{"formula": "CGe₂Si₉", "sg": "Cm, no. 8", "xc": "DFT (r2SCAN)", "calculated widest gap near the Fermi level [eV]": 0.576, "calculated gap between filled and empty levels [eV]": 0.576}
{"formula": "barium silver telluride BaAg₂Te₂", "sg": "Pnma, no. 62", "case": "(010)-oriented surface, 9.2 Å film", "xc": "hybrid DFT (HSE06)", "calculated smallest direct gap [eV]": 1.871}
{"formula": "BaPtCu", "sg": "P-6m2", "case": "neutral B interstitial, 24-atom cell", "xc": "hybrid DFT (HSE06)", "density of states within about 0.4 eV of the Fermi level [states/eV per atom]": 0.298}
{"formula": "intermetallic V₃Ni₅", "sg": "Pbam, no. 55", "case": "neutral nickel vacancy (site 1 of 3), 32-atom cell, Ni-rich", "xc": "hybrid DFT (HSE06)", "remark": "doubtful: it includes the strain energy of another functional's geometry", "formation energy [eV]": 2.02}